- (100) Sr2Ti2AsSbOF2 surface (I4mm), d_slab = 8.1 Å: PBEsol electronic DOS in a window of about ±0.2 eV centered on the Fermi energy 0.426 states/eV per atom